- bare (110) face of tungsten, MoOCl4 adsorbed on a full inhibitor layer of 3-hexyne (bound by hexyne → C6H9* + ½ H2; 3.4 per nm²), less one molecule per cell,, in-plane cell area 1.48 nm², pressure of the gas 10 Pa: transition-state theory on r²SCAN+rVV10 (remark: not checked against measurements; with estimated vibrations) log10 of the equilibrium fractional coverage by the intact molecule, ignoring reactions (400 °C) 0.0
- a-Al2O3 slab with 7.2 surface OH per nm², HfCl4 adsorbed on a full inhibitor layer of (dimethylamino)trimethylsilane (bound by SiMe3(NMe2) + H* → SiC3H9* + C2H7N; 2.7 per nm²), less one molecule per cell,, in-plane cell area 1.11 nm², pressure of the gas 10 Pa: transition-state theory on r²SCAN+rVV10 (remark: not checked against measurements; one patch of a glass that a learned potential made; the slab has a lower form; with estimated vibrations) log10 of the equilibrium fractional coverage by the intact molecule, ignoring reactions (250 °C) 0.0
- a-WO3 surface (4.1 OH nm⁻²) representing the native oxide of tungsten, trichloro(cyclopentadienyl)hafnium adsorbed, in-plane cell area 1.46 nm², pressure of the gas 10 Pa: transition-state theory on optB88-vdW//r²SCAN+rVV10 (remark: not checked against measurements; one patch of a glass that a learned potential made) log10 of the equilibrium fractional coverage by the intact molecule, ignoring reactions (250 °C) -2.7
- amorphous Si3N4 with 4.3 NH2 and 4.3 NH per nm², (cyclopentadienyl)tris(dimethylamido)hafnium adsorbed on a full inhibitor layer of butyltrihydroxysilane (bound by Si(nBu)(OH)3 + NH2* → SiC4H11O3* + NH3; 3.4 per nm²), 1.16 nm² cell, gas at 10 Pa: transition-state theory on ωB97M-V//r²SCAN+rVV10 (remark: not checked against measurements; one patch of a glass that a learned potential made; the slab has a lower form; with estimated vibrations) log10 of the equilibrium fractional coverage by the intact molecule, ignoring reactions (250 °C) -7.5
- bare Cu(111), tetrakis(dimethylamido)zirconium adsorbed on a full inhibitor layer of acetylacetone (enol) (bound by Hacac → C5H7O2* + ½ H2; 2.7 per nm²), 1.48 nm² cell, gas at 10 Pa: transition-state theory on optB88-vdW//r²SCAN+rVV10 (remark: not checked against measurements; with estimated vibrations) log10 of the equilibrium fractional coverage by the intact molecule, ignoring reactions (250 °C) -7.3
- bare (110) face of molybdenum, MoCl5 adsorbed on a full inhibitor layer of pyrrole (bound by pyrrole → C4H4N* + ½ H2; 4.6 per nm²), less one molecule per cell,, in-plane cell area 1.54 nm², pressure of the gas 10 Pa: transition-state theory on rev-vdW-DF2//r²SCAN+rVV10 (remark: not checked against measurements; the inhibitors move aside, over an unknown barrier; with estimated vibrations) log10 of the equilibrium fractional coverage by the intact molecule, ignoring reactions (400 °C) 0.0
- amorphous SiO2 with a methylated surface, used as a model of SiOCH, having 2.8 Si-CH3 and 1.4 OH per square nanometer, dichlorodimethylsilane adsorbed, in-plane cell area 1.45 nm², pressure of the gas 10 Pa: transition-state theory on optB88-vdW//r²SCAN+rVV10 (remark: not checked against measurements; one patch of a glass that a learned potential made; the slab may have a lower form) log10 of the equilibrium fractional coverage by the intact molecule, ignoring reactions (250 °C) -5.7
- hydroxylated monoclinic ZrO2(-111), with 4.5 bridging OH per nm², (ethylcyclopentadienyl)(pyrrolyl)ruthenium adsorbed, 1.33 nm² cell, gas at 10 Pa: transition-state theory on HSE06-D3(BJ)//r²SCAN+rVV10 (remark: not checked against measurements) log10 of the equilibrium fractional coverage by the intact molecule, ignoring reactions (250 °C) 0.0
- TiN(111) terminated by a full O overlayer where the next N plane would sit, with one H per three O, MoOCl4 adsorbed, in-plane cell area 0.93 nm², pressure of the gas 10 Pa: transition-state theory on optB88-vdW//r²SCAN+rVV10 (remark: not checked against measurements; includes a rearrangement of the surface) log10 of the equilibrium fractional coverage by the intact molecule, ignoring reactions (250 °C) 0.0
- bare (0001) face of ruthenium, (cyclopentadienyl)tris(dimethylamido)hafnium adsorbed on a full inhibitor layer of hexafluoroacetylacetone (enol) (bound by Hhfac → C5HO2F6* + ½ H2; 2.5 per nm²), in-plane cell area 1.57 nm², pressure of the gas 10 Pa: transition-state theory on rev-vdW-DF2//r²SCAN+rVV10 (remark: not checked against measurements; with estimated vibrations) log10 of the equilibrium fractional coverage by the intact molecule, ignoring reactions (250 °C) -9.4
- hydroxylated monoclinic HfO2(-111), with 2.3 terminal OH and 2.3 bridging OH per nm², (dimethylamino)trimethylsilane adsorbed, 1.31 nm² cell, gas at 10 Pa: transition-state theory on rev-vdW-DF2//r²SCAN+rVV10 (remark: not checked against measurements) log10 of the equilibrium fractional coverage by the intact molecule, ignoring reactions (250 °C) -7.5
- bare (0001) face of cobalt, bis(ethylcyclopentadienyl)ruthenium adsorbed on a full inhibitor layer of 3-hexyne (bound by hexyne → C6H9* + ½ H2; 3.4 per nm²), in-plane cell area 1.47 nm², pressure of the gas 10 Pa: transition-state theory on rev-vdW-DF2//r²SCAN+rVV10 (remark: not checked against measurements; with estimated vibrations) log10 of the equilibrium fractional coverage by the intact molecule, ignoring reactions (250 °C) -9.1